Calculated properties

## film of zirconium disilicide (010) [Cmcm] on Ca4Sb2O (001) [I4/mmm]
r2SCAN+rVV10 results
remark: this method failed a lab check: work of separation
work of separation: 1.07 J/m²

## film of copper tantalum selenide (110) [P-43m] on potassium bromide (110) [Fm-3m]
r2SCAN+rVV10 results
work of separation: 0.552 J/m²
shortest distance across: 2.37 Å
interface dipole: 1.03 eV

## film of Zr2InN (0001) [P63/mmc] on thallium indium disulfide (0001) [P63/mmc]
r2SCAN+rVV10 results
shortest distance across: 2.92 Å
interface dipole: 1.12 eV

## ZnS0.3125Se0.1875Te0.5/gallium arsenide, (110) orientation, at the in-plane lattice constant of GaAs
HSE06 + spin-orbit coupling results
remark: this method failed a lab check: barrier for electrons
electron barrier from the first layer into the second: -0.446 eV

## Im-3m Nb(110) on R-3c GaBO3(10-11)
r2SCAN+rVV10 results
remark: this method failed a lab check: work of separation
work of separation: 2.37 J/m²

## Mg0.375Hg0.625Te/Mg0.0625Cd0.9375Te, (001) orientation, at the in-plane lattice constant of CdTe
HSE06 + spin-orbit coupling results
electron barrier from the first layer into the second: 0.454 eV
hole barrier from the first layer into the second: 0.138 eV
calculated first layer's gap: 0.767 eV
calculated second layer's gap: 1.36 eV

## copper indium oxide (11-20) [R-3m] contacted by LaMg (110) [Pm-3m]
r2SCAN+rVV10 with HSE06 band edges results
remark: this method failed a lab check: a barrier's change between two metals on one substrate
electron barrier: -0.0452 eV
hole barrier: 1.73 eV

## P63mc GaN(10-10) on Pmn21 Cu2CdGeS4(110)
r2SCAN+rVV10 results
work of separation: 0.794 J/m²
shortest distance across: 1.87 Å
interface dipole: 0.330 eV

## lithium cobalt oxide (10-14) [R-3m] contacted by TiAlN2 (001) [P4/mmm] [rock salt (100)]
r2SCAN+rVV10 with HSE06 band edges results
remark: this method failed a lab check: a barrier's change between two metals on one substrate
electron barrier: 1.08 eV
hole barrier: 3.17 eV

## SnZn2S4 [I-42m, tetragonal]
DFT-r2SCAN results
magnetic moment: 0.00 μB/atom

## Ba4Ta2O9 (0001) [P63/m] on a SrBiO3 (011) [P21/c] substrate
r2SCAN+rVV10 with HSE06 band edges results
valence offset (film less substrate): -1.65 eV
conduction offset (film less substrate): 2.86 eV

## film of sodium (110) [Im-3m] on germanium dioxide (110) [P42/mnm]
r2SCAN+rVV10 results
remark: this method failed a lab check: work of separation
work of separation: 1.72 J/m²